H at the Ta Σ3 (111) symmetric tilt GB with [1-10] tilt axis (bcc), one segregated atom for every 0.76 nm² of boundary
functional: RPBE
remark: only its sign in r2SCAN was checked against measurements
Rice-Wang change in the work of separation per solute atom (negative if embrittling) (solute at its most stable site on either fracture surface): -0.42 eV